With GAM, we obtain for a neutral vacancy on the aluminum sublattice (v<sub>Al</sub>) in V<sub>7</sub>Al (space group Cmmm, #65) (32-atom cell) a N(E) within ~0.4 eV of E<sub>F</sub> of 1.332 states/eV per atom.

Calculations on RuCo<sub>2</sub>PtAl<sub>4</sub> (space group P4/mmm, #123) with LDA yield a N(E) within ~0.4 eV of E<sub>F</sub> of 0.365 states/eV per atom.

Calculations on a neutral vacancy on the sulfur sublattice (v<sub>S</sub>) in VPdS<sub>2</sub> (space group P-6m2, #187) (36-atom cell) with r2SCAN+rVV10 yield a N(E) within ~0.4 eV of E<sub>F</sub> of 0.593 states/eV per atom.

With PBEsol, we obtain for neutral sulfur on the tin site (SSn) (next to 5 As and 1 S) in Sn<sub>4</sub>As<sub>3</sub>S (space group Cmmm, #65) (32-atom cell) a N(E) within ~0.4 eV of E<sub>F</sub> of 0.412 states/eV per atom.